Computed values

monoclinic SnPd15B8 [Cm, no. 8], Sn in dilute solid solution
functional: DFT-r2SCAN
dissolution energy per dopant atom at saturation: 2.58 eV